Simulation summary

According to r2SCAN+rVV10, KMgAs in P4/nmm, No. 129 (at T = 600 K) has a median mean free path of heat carriers of 11 nm, a median velocity of the phonons responsible for heat conduction of 2.5 km/s and a median relaxation time of heat-carrying phonons of 4.0 ps.

According to r2SCAN meta-GGA, Zn2MoO4(SeO3) in P2_1, No. 4 (at T = 300 K) has a median mean free path of heat carriers of 13 nm, a median velocity of the phonons responsible for heat conduction of 2.1 km/s and a median relaxation time of heat-carrying phonons of 4.9 ps.

According to r2SCAN meta-GGA, Cu3B7O13Br in F-43c, No. 219 (at T = 300 K) has a median mean free path of heat carriers of 2.8 nm, a median velocity of the phonons responsible for heat conduction of 3.0 km/s and a median relaxation time of heat-carrying phonons of 1.2 ps.

According to r2SCAN meta-GGA, Cs2K2TeO5 in P4_2/mnm, No. 136 (at T = 300 K) has a median mean free path of heat carriers of 8.7 nm, a median velocity of the phonons responsible for heat conduction of 1.6 km/s and a median relaxation time of heat-carrying phonons of 5.3 ps.